Simulation summary

DFT-PBE gives cubic perovskite PbTiO3 (initialized in Pm-3m symmetry) an energy difference ΔE with respect to the I4/m phase of 42.08 meV atom⁻¹.
DFT-PBE predicts that PbZrO3 (P4mm) (remark: doubtful: it includes the strain energy of another functional's geometry) has an energy difference ΔE with respect to the I4/m phase of -22.14 meV atom⁻¹.
LDA+U predicts that rutile VO2 (P4_2/mnm) (remark: doubtful: it includes the strain energy of another functional's geometry) has an energy difference ΔE with respect to the I4/m phase of -83.86 meV atom⁻¹.
PET-OMat-S (machine-learned potential) gives Sr2CdWO6 (Imm2) an energy difference ΔE with respect to the I4/m phase of 55.15 meV atom⁻¹.
PET-OMat-S (machine-learned potential) predicts that NbCl5 (Cmcm) (remark: doubtful: it includes the strain energy of another functional's geometry) has an energy difference ΔE with respect to the I4/m phase of 324.1 meV atom⁻¹.
MACE-MPA-0 (machine-learned potential) gives SnS2 (P6_3/mmc) (remark: doubtful: it includes the strain energy of another functional's geometry) an energy difference ΔE with respect to the I4/m phase of 186.8 meV atom⁻¹.
DFT-r2SCAN gives Sr2ZrTiO6 (Fm-3m) (remark: doubtful: it includes the strain energy of another functional's geometry) an energy difference ΔE with respect to the I4/m phase of 10.54 meV atom⁻¹.
DFT-PBE predicts that Li6NBr3 (C2/m) has an energy difference ΔE with respect to the I4/m phase of -6.29 meV atom⁻¹.